Calculated properties

CaCuP (P63/mmc)
functional: the RPA on formation and cohesion (on r²SCAN's orbitals)
RPA formation energy: -0.94 eV atom⁻¹
RPA cohesive energy: 3.65 eV atom⁻¹

SnP2S6 (R3), light: sun, lifetime: 1, gap: HSE06, bands: semilocal, shift: -0.39
functional: a photovoltaic cell's simulation (drift-diffusion from r²SCAN+rVV10 and HSE06, with an input set by hand)
remark: with an input set by hand
PCE under solar illumination: 11.18 %
open-circuit voltage under solar illumination: 1.01 V
short-circuit responsivity under the solar spectrum: 137 mA/W
solar cell fill factor in sunlight: 81 %

SrCuTeF (P4/nmm)
functional: r2SCAN meta-GGA
ΔH_f: -2.12 eV atom⁻¹

Sr3Si2As4 (C2/c)
functional: r²SCAN+rVV10
total magnetic moment per atom: 0.00 μB/atom

Li4P2O7 (P-1), gap: G0W0, wavelength: 150, thickness: 500
functional: r²SCAN with independent particles and G0W0's gap
polarization anisotropy of the absorption onset: 0.33 eV
absorption coefficient at 150 nm: 0.00 per μm
maximum theoretical power conversion efficiency (PCE) of a solar absorber layer 500 nm thick: 0.0 %
ion-clamped dielectric constant within the independent-particle approximation (IPA): 2.17
Abbe no.: 113.9

Fe4Pt (I4/m)
functional: r2SCAN meta-GGA
bulk modulus B: 197 GPa

Dy4Mg3Co2 (P2/m), (10-1) slab
functional: r2SCAN meta-GGA
surface energy per unit area: 0.88 J m-2

La3SbN2 (Pmmn)
functional: HSE06 hybrid DFT
calculated minimum direct energy gap: 0.18 eV
calculated electronic band gap E_g with SOC included: 0.20 eV

Ta3Fe8Ga (P3m1), double counting: fixed, bands: pbesol, kelvin: 300
functional: PBEsol+DMFT at 300 K with a fixed double counting
magnetic-ion contribution to the states at the poorer edge of the DMFT gap (0 if there is no gap or a wide band sets it): 0.00 %

cubic Y2O3
functional: r2SCAN meta-GGA
ρ: 5.02 g/cc
energy relative to competing phases: -550 meV/atom
cohesive energy per atom: 7.22 eV atom⁻¹
experiment: density 5.03 g/cm³ (cubic, X-ray density), cohesive energy 7.257 eV per atom (heats of formation)

Mn13Ge2 (P-1)
functional: r2SCAN meta-GGA
bulk modulus B: 80 GPa

ordered ZnSe0.75S0.25 (I-42m), reaction: release_Se
functional: the RPA on a reaction (on r²SCAN's orbitals)
energy cost of releasing solid selenium (RPA): 1.81 eV per Se atom

Cr2GaC MAX phase, nonmagnetic calculation
functional: r2SCAN meta-GGA
G: 136 GPa
Young's modulus (Y): 333 GPa

Y2Fe2Cl (P63/mmc)
functional: r2SCAN meta-GGA
remark: the magnetic order is undecided
total magnetic moment per atom: 0.38 μB/atom

MnCu3 (Pm-3m), (111) slab
functional: r2SCAN meta-GGA
electron work function: 4.57 eV

GaN, light: 405, lifetime: 1, gap: G0W0, bands: semilocal
functional: AMSET (on r²SCAN's bands)
electron drift mobility in the PV cell: 1656.9 cm2/V·s
hole mobility in the cell: 81.7 cm2/V·s

Y3NiSn2 (Pnma)
functional: r2SCAN meta-GGA
bulk modulus B: 71 GPa

LaMg2Ni (Cmcm), (112) slab, nonmagnetic calculation
functional: r²SCAN+rVV10
remark: perhaps lowered by a distortion
surface energy per unit area: 1.04 J m-2

La5Sb4S (I4/m)
functional: r2SCAN meta-GGA
bulk modulus B: 59 GPa

Na2HgTe2 (Ibam)
functional: r²SCAN+rVV10
bulk modulus B: 21 GPa

ZnSe2 (P-421m)
functional: r²SCAN+rVV10
ρ: 5.14 g/cc
energy relative to competing phases: 100 meV/atom
cohesive energy per atom: 2.81 eV atom⁻¹

MgB2O4 (I-4)
functional: G₀W₀@r²SCAN
calculated minimum direct gap minus fundamental gap from G0W0, excluding exciton binding: 0.31 eV

Tl7Bi (I4/mmm)
functional: r2SCAN meta-GGA
ΔH_f: -0.01 eV atom⁻¹
experiment: Tl7Bi (phase not stated): formation enthalpy -23 kJ/mol (298 K)

ordered Sb2Te1.5Se1.5 (R3m)
functional: r²SCAN+rVV10
cell volume per atom: 30.0 Å³/atom